Calculated properties

1. zinc tantalate (space group No. 136), (100) facet, 7.1 Å slab: r²SCAN surface energy 1.14 J/m2
2. lanthanum nickel silver germanide La₂Ni₄AgGe₃ (space group No. 21): r2SCAN+SOC density of states within about 0.4 eV of the Fermi level 0.685 states/eV per atom
3. Ti12Al3CdP2 (space group P-6): rMS-RPBEl volume 16.7 Å³/atom
4. Sc6BiSe3 (space group P21/m), (100) surface, 10.0 Å film: PBEsol work function 2.99 eV